Simulation summary

[r2SCAN meta-GGA] Ba₂FNbO₉P₂ (#4): C44 = 48.7 GPa, C55 = 15.3 GPa, C66 = 21.8 GPa, C15 = 1.2 GPa, C25 = 3.1 GPa, C35 = 2.2 GPa
[r²SCAN+rVV10 and r²SCAN] Ag2Bi2Al2S3Cl8 (P-62c): C11 = 44.8 GPa, C12 = 30.4 GPa, C13 = 9.5 GPa, C33 = 39.0 GPa, C44 = 7.2 GPa
[r²SCAN+rVV10 and r²SCAN] AlGaTe₃ (#9): C46 = -6.6 GPa
[r2SCAN meta-GGA] O₅TeW (#9): C11 = 59.5 GPa, C12 = 22.9 GPa, C13 = 50.7 GPa, C22 = 112 GPa, C23 = 11.3 GPa, C33 = 154 GPa
[r2SCAN meta-GGA] Mg₂NbO₆Sc (#146): C11 = 305 GPa, C12 = 127 GPa, C13 = 98.2 GPa, C33 = 270 GPa, C44 = 87.9 GPa, C14 = 9.4 GPa
[r2SCAN meta-GGA] Cu2CdGeSe2S2 (Fmm2): C11 = 114 GPa, C12 = 38.0 GPa, C13 = 59.4 GPa, C22 = 124 GPa, C23 = 56.6 GPa, C33 = 87.7 GPa
[r²SCAN+rVV10 and r²SCAN] Ag₂SeSrTe (#156): C11 = 77.4 GPa, C12 = 39.3 GPa, C13 = 36.5 GPa, C33 = 76.3 GPa, C44 = 5.0 GPa, C14 = 0.4 GPa
[r2SCAN meta-GGA] Ca2YSbO6 (Pc): C11 = 232 GPa, C12 = 98.4 GPa, C13 = 83.1 GPa, C22 = 270 GPa, C23 = 86.5 GPa, C33 = 202 GPa
[r2SCAN meta-GGA] Sc3InS6 (R3): C11 = 132 GPa, C12 = 66.9 GPa, C13 = 62.1 GPa, C33 = 131 GPa, C44 = 37.3 GPa, C14 = -1.8 GPa
[r2SCAN meta-GGA] CO₈Rb₃V (#8): C46 = -0.6 GPa
[r²SCAN+rVV10 and r²SCAN] HgI₂O₆ (#4): C11 = 68.0 GPa, C12 = 42.6 GPa, C13 = 31.6 GPa, C22 = 69.5 GPa, C23 = 37.3 GPa, C33 = 68.1 GPa
[r²SCAN+rVV10 and r²SCAN] AgInSe₃Zn (#8): C11 = 94.7 GPa, C12 = 38.4 GPa, C13 = 46.5 GPa, C22 = 84.0 GPa, C23 = 47.3 GPa, C33 = 81.1 GPa
[r²SCAN+rVV10 and r²SCAN] In₂Se₃ (#9): C11 = 52.1 GPa, C12 = 18.9 GPa, C13 = 14.9 GPa, C22 = 47.3 GPa, C23 = 11.1 GPa, C33 = 65.6 GPa
[r2SCAN meta-GGA] Ca3Lu4O9 (R3): C11 = 229 GPa, C12 = 106 GPa, C13 = 66.7 GPa, C33 = 267 GPa, C44 = 35.5 GPa, C14 = 4.2 GPa
[r²SCAN+rVV10 and r²SCAN] KAl2(PO4)2(OH)·4H2O (Pba2): C11 = 116 GPa, C12 = 55.3 GPa, C13 = 17.7 GPa, C22 = 134 GPa, C23 = 37.8 GPa, C33 = 97.6 GPa
[r2SCAN meta-GGA] ordered Cd₀.₅Zn₀.₅S (#26): C11 = 99.0 GPa, C12 = 53.8 GPa, C13 = 43.9 GPa, C22 = 105 GPa, C23 = 48.8 GPa, C33 = 120 GPa
[r2SCAN meta-GGA] ordered In₀.₇₅Ga₀.₂₅N (#8): C11 = 246 GPa, C12 = 97.3 GPa, C13 = 110 GPa, C22 = 239 GPa, C23 = 107 GPa, C33 = 235 GPa
[r²SCAN+rVV10 and r²SCAN] IrNbSe₄ (#8): C46 = -14.7 GPa
[r2SCAN meta-GGA] AgGaGeO₄ (#82): C16 = 1.4 GPa
[r2SCAN meta-GGA] Mg₃N₄SnSr (#8): C46 = -3.3 GPa
[r²SCAN and PBEsol+U] ScIn2CrS6 (R3): C11 = 145 GPa, C12 = 67.6 GPa, C13 = 59.7 GPa, C33 = 128 GPa, C44 = 41.5 GPa, C14 = -3.4 GPa
[r2SCAN meta-GGA] Rb2LiAsO4 (Cmc21): C44 = 11.0 GPa, C55 = 7.9 GPa, C66 = 8.2 GPa
[r2SCAN meta-GGA] GeLi₂S₄Zn (#7): C11 = 87.4 GPa, C12 = 25.0 GPa, C13 = 27.0 GPa, C22 = 78.9 GPa, C23 = 36.2 GPa, C33 = 66.0 GPa
[r²SCAN and HSE06] La₄MnOSe₆ (#186): C11 = 109 GPa, C12 = 52.3 GPa, C13 = 42.5 GPa, C33 = 116 GPa, C44 = 26.5 GPa